O vacancy in low-density a-InGaZnO4 (density 4.75 g/cm³), 168-atom cell, configuration 1
functional: HSE06 + transition-state theory with r2SCAN prefactors
remark: a learned potential made the glass; not checked against measurements
log10 of the defect's diffusivity in cm²/s (at 100 °C, Fermi level at the conduction band minimum, with trapping at charge 0): -30.0
log10 of the defect's diffusivity in cm²/s (at 200 °C, Fermi level at the conduction band minimum, with trapping at charge 0): -23.9
log10 of the defect's diffusivity in cm²/s (at 300 °C, Fermi level at the conduction band minimum, with trapping at charge 0): -19.9
log10 of the defect's diffusivity in cm²/s (at 400 °C, Fermi level at the conduction band minimum, with trapping at charge 0): -17.1